{"formula": "Al1 Co1 Fe4", "sg": "P4/mmm", "case": "(101) slab, 10.7 Å thick film", "xc": "r2SCAN+rVV10", "work function Φ [eV]": 4.1}
{"formula": "La4 Pt4 Sr1", "sg": "I4/m", "case": "(100) slab, 4.8 Å thick film", "xc": "HSE", "work function Φ [eV]": 2.9}
{"formula": "Ca2LaRh", "sg": "Cmcm", "case": "(110) surface, 11.2 Å film", "xc": "HSE", "work function Φ [eV]": 2.8}
{"formula": "B1 Pt2", "sg": "Pnnm", "case": "(010) slab, 8.4 Å thick film", "xc": "HSE", "work function Φ [eV]": 5.0}
{"formula": "CaCu2Al", "sg": "R3m", "case": "(11-20) surface, 10.4 Å film", "xc": "HSE12s", "work function Φ [eV]": 3.7}
{"formula": "Au1 Ni1 Ta1 Ti1", "sg": "P4mm", "case": "(110) slab, 9.0 Å thick film", "xc": "r²SCAN", "work function Φ [eV]": 4.5}
{"formula": "NiCu2Al2", "case": "(010) film, about 7 Å thick ({001} on the underlying tetragonal axes), with In for the outermost Al", "xc": "HSE", "work function Φ [eV]": 4.4}
{"formula": "Ca2 Cd1 Pt2", "sg": "Immm", "case": "(010) slab, 11.6 Å thick film", "xc": "HSE", "work function Φ [eV]": 3.2}
{"formula": "HfNi4P2", "sg": "P42/mnm", "case": "(001) surface, 8.8 Å film", "xc": "r2SCAN+rVV10", "work function Φ [eV]": 4.6}
{"formula": "Nb4GaGe", "sg": "P4/mcc", "case": "(101) surface, 4.0 Å film", "xc": "vdW-DF2", "work function Φ [eV]": 4.5}
{"formula": "Ti5WZn2", "sg": "I4/mmm", "case": "(100) surface, 6.8 Å film", "xc": "BEEF-vdW", "work function Φ [eV]": 4.4}
{"formula": "Ba2 O6 Re1 Sr1", "sg": "C2/m", "case": "(010) slab, 11.9 Å thick film", "xc": "GGA-PBEsol", "work function Φ [eV]": 2.6}
{"formula": "Mg2 Pt3 Sc2", "sg": "R3̄m", "case": "(101̄1) slab, 11.6 Å thick film", "xc": "HISS", "work function Φ [eV]": 3.0}
{"formula": "Ni1 Si2 Sr1", "case": "film with its surfaces parallel to the (112̄0) planes, thickness ≈ 10 Å, indices referred to the ordered cell, Pd substituted for the outermost Ni", "xc": "r²SCAN", "work function Φ [eV]": 3.4}
{"formula": "Pt2Ag", "sg": "P-3m1", "case": "(10-10) surface, 11.9 Å film", "xc": "r2SCAN+SOC", "work function Φ [eV]": 5.1}
{"formula": "GdCu", "case": "(110) film, about 12 Å thick, with In for the outermost Cu", "xc": "r²SCAN", "work function Φ [eV]": 3.1}